LAK on r²SCAN geometries predicts that a Ga atom (bonded to 5 O; 3.96 Å from the defect) at an O vacancy (charge +2; the missing O was bonded to 2 In, 1 Ga and 1 Zn; nearest metals Zn at 2.5 Å, In at 2.5 Å, Ga at 2.7 Å, In at 2.8 Å and Zn at 3.1 Å) in amorphous InGaZnO4 (remark: such values missed their lab check; a learned potential made the glass) has a ⁷¹Ga quadrupole coupling C_Q (eQV_zz/h) of -5.3 MHz.